{"formula": "wurtzite ZnO", "case": "+0.75% uniaxial strain along [0001]", "experimental value": "unstrained ZnO (adamantine, P63mc): electron mobility = 200 cm²/(V s) (300 K, Hall mobility)", "xc": "PBEsol on HSE06 bands + SOC", "one-third of the trace of the electron mobility tensor at 300 K [cm²/(V s)]": 306.7, "μn (∥ stress, 300 K) [cm²/(V s)]": 268.7, "electron mobility μe at 300 K averaged over directions normal to the stress axis [cm²/(V s)]": 325.7}